First-principles data

rVV10 predicts that FePdP [P4/nmm] has a density of states within about 0.2 eV of the Fermi energy of 1.033 states/eV per atom, a spin polarization P close to the Fermi level of -12.13 %, a polycrystalline shear modulus in the Voigt-Reuss-Hill approximation of 45.21 GPa, an E_VRH of 123.9 GPa, an elastic stiffness c11 of 218.3 GPa and an elastic stiffness c12 of 90.95 GPa.
PBEsol predicts that UNiSb2 [P4/nmm] (remark: not the ground state) has a density of states within about 0.2 eV of the Fermi energy of 1.978 states/eV per atom, a spin polarization P close to the Fermi level of 75.65 % and a maximum spin magnetic moment on a single atom of 1.603 μB.
r2SCAN+SOC gives ordered NiWSi1.5Ge0.5 [P4mm] (+1.5% shear strain between [100] and [001]) a density of states within about 0.2 eV of the Fermi energy of 0.683 states/eV per atom.
HSE06 predicts that Ni5AgSe [P4/mmm] has a density of states within about 0.2 eV of the Fermi energy of 0.495 states/eV per atom.
r2SCAN+rVV10 predicts that Hf2ZrCo [Cmc2_1] (-1.6% uniaxial strain along [100]) has a density of states within about 0.2 eV of the Fermi energy of 1.139 states/eV per atom.
WC gives Ba2AuNiSb2 [P-6m2] a density of states within about 0.2 eV of the Fermi energy of 0.642 states/eV per atom.
HSE06 predicts that MgHf2B6 [P6/mmm] (on the lattice of MgNb2B6) has a density of states within about 0.2 eV of the Fermi energy of 0.124 states/eV per atom.
r2SCAN predicts that TiNbRu2Co2 [Imm2] has a density of states within about 0.2 eV of the Fermi energy of 1.173 states/eV per atom.
LDA predicts that antiperovskite Sc3InN [Pm-3m] (at 3 GPa) has a density of states within about 0.2 eV of the Fermi energy of 0.464 states/eV per atom.
r2SCAN predicts that In2AlP3 [C2/m] (+2.25% biaxial strain in the (001) plane) has a density of states within about 0.2 eV of the Fermi energy of 0.306 states/eV per atom, a strain energy of 6.478 meV/atom and an average in-plane stress (σxx + σyy)/2 (tensile > 0) of 2.188 GPa.
rev-vdW-DF2+SOC gives manganese metal [P6_3/mmc] a density of states within about 0.2 eV of the Fermi energy of 1.228 states/eV per atom.
r2SCAN gives Ni3Si [Pm-3m] a density of states within about 0.2 eV of the Fermi energy of 0.548 states/eV per atom and an average band velocity magnitude at EF of 1.572 10⁵ m/s.
LDA gives FeNi5As [P4/mmm] a density of states within about 0.2 eV of the Fermi energy of 0.543 states/eV per atom, a spin polarization P close to the Fermi level of -22.61 % and a maximum spin magnetic moment on a single atom of 2.867 μB.
r2SCAN+SOC predicts that MoPdPt [Cmmm] has a density of states within about 0.2 eV of the Fermi energy of 0.731 states/eV per atom.
HISS gives Mo3Fe [Pm-3n] (on the lattice of V3Fe) (remark: doubtful) a density of states within about 0.2 eV of the Fermi energy of 0.391 states/eV per atom.
LDA predicts that AuAl [P2_1/m] has a density of states within about 0.2 eV of the Fermi energy of 0.236 states/eV per atom.
r2SCAN gives TaHgCu [P4/nmm] a density of states within about 0.2 eV of the Fermi energy of 0.556 states/eV per atom.
HSE06 gives CoPtNi3Al3 [Amm2] (+1.5% biaxial strain in the (010) plane) a density of states within about 0.2 eV of the Fermi energy of 0.388 states/eV per atom, a strain energy of 5.702 meV/atom and an average in-plane stress (σxx + σyy)/2 (tensile > 0) of 4.775 GPa.
PBEsol gives lanthanum cobalt oxide [Imma] a density of states within about 0.2 eV of the Fermi energy of 0.749 states/eV per atom, a spin polarization P close to the Fermi level of -63.54 % and a maximum spin magnetic moment on a single atom of 0.998 μB.
MS-PBEl gives Pd2BiTe [P-6m2] (-1.2% uniaxial strain along [1-100]) a density of states within about 0.2 eV of the Fermi energy of 0.500 states/eV per atom and an average band velocity magnitude at EF of 6.148 10⁵ m/s.
r2SCAN predicts that Y2AuPd3 [P4mm] (+1.5% uniaxial strain along [100], other dimensions held) (remark: doubtful) has a density of states within about 0.2 eV of the Fermi energy of 0.384 states/eV per atom.
r2SCAN+rVV10 gives CSe2 [P63/mmc] a density of states within about 0.2 eV of the Fermi energy of 0.592 states/eV per atom and an E − E(R-3c) of 976.8 meV/atom.
r2SCAN+rVV10 gives Ti4MnAg3 [P4/mmm] a density of states within about 0.2 eV of the Fermi energy of 0.723 states/eV per atom, a spin polarization P close to the Fermi level of 5.25 % and a maximum spin magnetic moment on a single atom of 0.999 μB.
PBEsol gives Ti4CoCu3 [I4mm] a density of states within about 0.2 eV of the Fermi energy of 0.843 states/eV per atom.